the gas-phase reaction SrF2 → SrF + F; PBE0-D3(BJ); Sr-F distance to the leaving ligand in the reactant 2.111 Å; total Wiberg-Mayer bond order to the leaving ligand 0.25; relaxed force constant of the bond that breaks 201 N/m; Bader charge on the leaving ligand in the reactant -0.84 e; electronic dissociation energy to unrelaxed fragments 557 kJ/mol